Simulation summary

Bi_6 on unpassivated Ge(100) p(2×2) (buckled-dimer reconstruction), most stable horizontal arrangement / r2SCAN+rVV10 / minimum Bi–Bi distance within the cluster: 3.01 Å / nearest-neighbour distance to surface Ge: 2.73 Å / total Bader charge of the cluster: 0.44 e / cluster net spin magnetic moment from Hirshfeld analysis: 0.0 μB / cluster/support interaction energy with the isolated cluster kept at its adsorbed geometry (positive for attraction): 9.87 eV
bare GaP(110), etch step CCl4(g) → CCl3 (near the surface, with no covalent bond to it) + Cl (on 1 Ga) (CCl4 breaking its C-Cl bond), 1.25 nm² cell / r2SCAN+rVV10 / zero-point correction to the activation barrier from the adsorbed state: -0.02 eV / ΔZPE‡ (separated reactants → TS): -0.01 eV / zero-point energy contribution to the adsorption energy prior to reaction: 0.01 eV / change in zero-point energy from the separated reactants to the product: -0.01 eV
clean GaAs (110), reaction Sb (adatom) + As (top layer) → Sb (top layer) + As (adatom) (incorporation of an adatom), in-plane supercell area 1.35 nm² / RPBE//r2SCAN+rVV10 (remark: not checked against measurements) / incorporation energy (negative if favorable): 0.46 eV
chlorine-covered germanium (001) 2×1 surface, neutral N atom on Ge's site, in-plane supercell area 1.28 nm² / r2SCAN+rVV10 (remark: this method missed its lab check) / energy of the atom in the outermost layer relative to the ninth layer: 0.81 eV / segregation energy from the ninth to the third atomic layer (under a dimer row), negative if favourable: -0.51 eV / layer-9-to-layer-4 segregation energy, beneath-dimer-row position, negative values favour segregation: -0.36 eV / segregation energy to the 6th atomic layer from the 9th (negative = energetically favored): -0.04 eV / E_seg (layer 9 → layer 1), with that site's Cl released as ½ Cl2(g), negative if favorable: 0.20 eV
bare Cu(111), In atom (bonded to 3 Cl, and to 3 Cu of the surface) of intact adsorbed InCl3, coverage 1.14 per nm² / PBEsol ΔSCF on r2SCAN+rVV10 geometries (remark: not checked against measurements; at best metastable, as a reacted form is lower) / EB(In 3d5/2) + Φ(adsorbate-free surface) − EB(In 3d5/2 of In bonded to 3 Cl in gas-phase InCl3): -4.01 eV
tellurium-I, point defect Na_i / HSE06 + a hydrogenic model with r2SCAN's band mass (remark: an unsure finite-size correction; a lower state may be missing; spin-orbit coupling matters here, and is left out; this method missed its lab check) / (+/0) CTL above the VBM: 0.61 eV
ordered AlSb0.75As0.25 [P-43m, no. 215], point defect Pt_Al, ordered phase of the alloy / DD-RSH-CAM (remark: spin-orbit coupling matters here, and is left out; less sure for a partly filled d or f shell) / (+/0) CTL above the VBM: 0.38 eV / (+/0) CTL below the CBM: 1.09 eV / (0/-) CTL above the VBM: 0.76 eV / (0/-) CTL below the CBM: 0.72 eV
Sn at the Σ3 (112)[1-10] symmetric tilt grain boundary (coherent twin) in bcc W, substituting for W, 2.71 solute atoms per nm² / r2SCAN + Landauer transport (remark: this method missed its lab check on pure metals' clean boundaries; may not be converged) / solute-induced increase in specific grain boundary resistance: 0.611 fΩ m² / area-normalized resistance: 1.61 fΩ m² / average reflection probability R: 57.4 % / Landauer–Büttiker conductance per unit area: 0.3571 ×10¹⁵ S/m²
interstitial hydrogen in amorphous indium gallium tin oxide (In:Ga:Sn = 1:1:1), per-site values, averaged / HSE06 + transition-state theory with r2SCAN prefactors (remark: a learned potential made the glass; not checked against measurements; in r2SCAN it would probably ionise first at some sites; a larger cell would probably lower r2SCAN's barrier at some sites) / log10 of the hop rate (s⁻¹) for the lowest-barrier jump of metal-bound H to form a hydroxyl, charge state -1, 100 °C: 1.1 / log10 of the hop rate (s⁻¹) for the lowest-barrier jump of metal-bound H to form a hydroxyl, charge state -1, 250 °C: 4.6 / log10 of the hop rate (s⁻¹) for the lowest-barrier jump of metal-bound H to form a hydroxyl, charge state -1, 400 °C: 6.7
In2O3 (Ia-3) with I on 2.08% of the O sites (9.5×10²⁰ cm⁻³), periodic array of neutral dopants, at the undoped r2SCAN lattice, no spin-orbit coupling / LAK on r2SCAN geometries (remark: not checked against measurements) / ΔEV on doping (host-core aligned): -0.044 eV / VBM spectral weight: 91 % / I-projected weight of the valence-band edge: 1.7 % / ΔEC on doping (host-core aligned): 0.038 eV / spectral weight retained by the conduction band edge: 95 % / I-projected weight of the conduction-band edge: 1.3 %
hydroxyl-covered (0001) face of alpha-Al2O3 with 15.3 bridged OH groups/nm², band of the symmetric Si-C stretch of CH3 bonded to Si (one mode per cell) at the reacting site before the step O-SiMe3* + TiCl4 → O-TiCl3* + SiMe3Cl (earlier: SiMe3(NMe2) binds at O-H and loses NMe2 as HNMe2), 1.4 nm² per periodic cell / PBEsol (remark: such values missed their lab check in r2SCAN+rVV10) / harm. freq.: 622 cm^-1
AlF on Rh(100), slab cell with a surface area of 1.16 nm² / rev-vdW-DF2 (remark: not checked against measurements) / integral adsorption energy per adsorbate at 0.9 nm⁻² (negative if bound): -3.61 eV / integral adsorption energy per adsorbate at 3.4 nm⁻² (negative if bound): -3.88 eV / integral adsorption energy per adsorbate at 6.9 nm⁻² (negative if bound): -3.88 eV / integral adsorption energy per adsorbate at 8.6 nm⁻² (negative if bound): -3.86 eV / integral adsorption energy per adsorbate at 10.3 nm⁻² (negative if bound): -3.83 eV / integral adsorption energy per adsorbate at 11.2 nm⁻² (negative if bound): -3.76 eV